DFT results

RhIr8, (100)-cut slab, approximately 8 Å thick, {110} in cubic notation / DFT (PBEsol) / a-axis length: 3.826 Å / cell length b: 8.111 Å / ⟨dNN⟩: 2.593 Å / separation of the outermost nuclei along the surface normal: 6.505 Å